## Co2Pt8ZnCd (I4/mmm)
DFT-HSE06 results
net moment: 0.47 μB/atom

## Fe3PbGe2 (P-6m2)
DFT-r2SCAN results
net moment: 1.23 μB/atom

## Ni2PtPd (P4/mmm)
DFT-r2SCAN results
net moment: 0.63 μB/atom

## CoAu5 (Cmmm)
LDA+SOC results
remark: not the ground state
net moment: 0.28 μB/atom

## La2Ru3Mn (R-3m)
DFT-PBEsol results
net moment: 0.50 μB/atom

## MgV2Te4 (C2/m)
DFT (LDA) results
net moment: 0.57 μB/atom

## ordered Co3Si0.5Ge0.5 (Fm-3m)
DFT-PBEsol results
net moment: 0.33 μB/atom

## MnPt8 (I4/mmm), +4.5% shear strain between [100] and [001]
DFT-r2SCAN results
net moment: 0.58 μB/atom

## antiperovskite Mn3PtN (Pm-3m), at the lattice parameters of Mn3CuN
DFT-PBEsol results
net moment: 0.00 μB/atom

## ordered Hf0.5Ti0.5Mn2 (F-43m)
DFT-PBEsol results
net moment: 0.39 μB/atom

## GdAgO (P4/nmm)
DFT-HSE06 results
net moment: 2.34 μB/atom

## PdNi2Ga (P4/mmm)
DFT (LDA) results
net moment: 0.14 μB/atom